r²SCAN predicts that Bi substituting for Sb in Sc2SbO2 (I4/mmm) (1 in 5) has an a-axis length of 3.633 angstrom, a unit cell dimension c of 12.63 angstrom, a ⟨dNN⟩ (dopant site, 20-fold coordination) of 3.514 angstrom and a ΔV_atom/V_atom of 0.765 %.

LDA predicts that V3CoNi2Si3 (P3m1) has a density of states within about 0.2 eV of the Fermi energy of 0.847 states/eV per atom.